TlHgPS4 [P21/m] | r²SCAN+rVV10 | electron DOS effective mass: 0.76 m_e | effective density of states at the conduction band edge at 300 K: 1.7e+19 per cm³ | CB1–CB2 separation: 0.64 eV | effective hole mass: 1.5 m_e | m_dh*: 3.8 m_e | effective density of states in the valence band at 300 K: 1.9e+20 per cm³
C11H9FN2O3 [P-1] | r²SCAN+rVV10 | electron effective mass m*: 7.90 m_e
La2Pd4Sn3 [Cmce] | DFT-r2SCAN | average Bader charge of La: 1.50 e | average Bader charge of Pd: -0.82 e | average Bader charge of Sn: 0.09 e
YNbC2 [Pnma] | DFT-r2SCAN | occupation n_4d per Y atom: 1.9 | occupation n_4d per Nb atom: 3.8 | occupation n_2p per C atom: 3.2 | occupied C 2p band center relative to the Fermi level: -2.81 eV
Ni2ZnGa [P4/mmm] | DFT-r2SCAN | electronic DOS at the Fermi energy: 0.51 per eV per atom
RhIr2Sn4 [C2/m] | DFT-r2SCAN | absorption cross section per particle volume (C_abs/V) for a small sphere immersed in water, 400 to 700 nm: 15 μm²/μm³ | absorption cross section per particle volume (C_abs/V) for a small sphere immersed in water, 700 to 1350 nm: 5.7 μm²/μm³
Ag5Zn6 [Immm] | DFT-r2SCAN (remark: metallic, and in good metals electrons carry most of the heat) | Pugh's ratio B/G: 3.92 | longitudinal acoustic velocity: 3.81 km s⁻¹ | shear wave velocity: 1.66 km s⁻¹ | average sound velocity: 1.88 km s⁻¹ | Debye temperature θ_D: 222 K | minimum lattice contribution to the thermal conductivity: 0.63 W m⁻¹ K⁻¹
Ba7In2Se6F8 [C2/m] | r²SCAN shifted to the HSE06 gap | index of refraction at 589 nm for light polarized 10° from the c-axis: 2.25 | refractive index at 589 nm for light polarized at 27° to a: 2.25 | real part of the refractive index for E ∥ b at 589 nm: 2.35
monoclinic NdAl3(BO3)4 [C2/c] | DFT-r2SCAN | V/N: 9.2 Å³ per atom
Eu2ZnN2 [I4/mmm] | DFT-HSE06 | calculated electronic band gap: 0.00 eV
ZnBeSe2 [Pmn21] | DFT-r2SCAN | effective mass of holes in the a direction: 0.24 m_e | hole effective mass along c: 0.90 m_e
Ni(UO2)2(AsO4)2·12H2O [P-1] | r²SCAN+U+rVV10 | mean Bader atomic volume of nickel: 9.0 Å^3 | mean Bader atomic volume of uranium: 14.9 Å^3 | mean Bader atomic volume of hydrogen: 1.9 Å^3 | mean Bader atomic volume of arsenic: 7.9 Å^3 | mean Bader atomic volume of oxygen: 17.6 Å^3
La5Cu4AuAl15 [I4mm] | DFT-r2SCAN | reflectivity at 450 nm: 55 % | reflectivity at 550 nm: 58 % | reflectivity at 633 nm: 59 % | reflectivity at 650 nm: 59 %
NiPdTe2 [P-1] | DFT-r2SCAN | V/N: 22.2 Å³ per atom
Ba2Pt6GaAs [R-3m] | DFT-r2SCAN | V/N: 21.9 Å³ per atom
CaZn6Al [P4/mmm] | DFT-r2SCAN | hyperbolic spectral bandwidth Δ(ħω): 0.00 eV | average interband ε₂ between 800 and 2500 nm: 43